Calculated properties

Formula  Symmetry  System  Theory  Result
InN  F-43m  (110) surface, 10.7 Å film  DFT-PBE  surface energy per unit area 1.27 J m-2
monoclinic GeMg2N4Sn  No. 7  -  DFT-PBE  electron effective mass m* 0.19 m₀